{"formula": "TiBaH4(11-20) surface", "sg": "R-3m, #166", "case": "8.6 Å thin film", "xc": "r²SCAN", "surface energy γ [J m-2]": -0.1}
{"formula": "K3Sb2", "sg": "C2/c", "case": "(110) surface, 12.9 Å film", "xc": "vdW-DF3-opt2", "remark": "doubtful: it includes the strain energy of another functional's geometry", "surface energy γ [J m-2]": 0.3}